Q: What does PBEsol+DMFT give for a (11-20) film of RuB (about 7 Å thick, with Fe for the outermost Ru)?
A: The theoretical band gap is 0.00 eV.

Task: estimate the HSEsol result for In3NAsSb (Cm, monoclinic).
Answer: theoretical band gap 0.00 eV

Q: What does MS-B86bl give for BaLaSi2 (Cmcm, orthorhombic)?
A: The theoretical band gap is 0.00 eV.

Task: estimate the HSE result for the (0 0 1) face of InAl8 (I4/mmm, tetragonal) (8.0 Å thick film).
Answer: theoretical band gap 0.00 eV